Simulation summary

Formula, Symmetry, System, Functional, Nearest-neighbor Si-W distance (charge state 0) [Å], off-centre displacement of the Si atom at charge 0 [Å], Nearest-neighbor Si-W distance (charge state -1) [Å], off-centre displacement of the Si atom at charge -1 [Å]
2H-WS2, P63/mmc, Si on S's site, HSE, 2.41, 0.04, 2.45, 0.09